First-principles data

r2SCAN+rVV10 gives ZrTa2MoS8 (space group Pmm2) a volume of 20 Å³ per atom. r2SCAN gives substitutional C on the N site (C_N) (site 3 of 6) in Zr3Ti2NbN6 (space group P3m1) (16.7% C doping) a lattice constant a of 3.162 Å, a lattice constant c of 15.40 Å, a mean distance from the doped site to its 6 nearest neighbours of 2.237 Å and a change in volume per atom of 1.236 %. PBEsol gives CaPd2PAs (space group I4mm) a formation energy of -0.8 eV per atom. PBEsol predicts that the (100) surface of SmSF (space group P4/nmm) (7.7 Å film) has a mean distance to the nearest neighbour of 2.495 Å, a distance between the film's outermost nuclei of 7.573 Å and a shortest distance between two atoms of 2.250 Å.